Pb2CuZnO4 (P4/mmm) was studied in DFT (PBE), where its average volume per atom equals 16.5 Å3/atom.